{"compound": "Fe4Mn(0001) surface", "space_group": "R-3m", "system": "film 12.1 angstroms in thickness", "method": "DFT (PBEsol)", "electronic DOS in a window of about ±0.2 eV centered on the Fermi energy [states/eV per atom]": 1.202, "spin polarization ratio near the Fermi energy [%]": 24.81, "largest local spin magnetic moment μ_spin [Bohr magnetons]": 2.640}
{"compound": "Ir3Co", "space_group": "P-6m2", "system": "(11-20) surface, 6.7 Å film", "method": "optB88-vdW", "electronic DOS in a window of about ±0.2 eV centered on the Fermi energy [states/eV per atom]": 1.630, "spin polarization ratio near the Fermi energy [%]": -11.92, "largest local spin magnetic moment μ_spin [Bohr magnetons]": 1.710}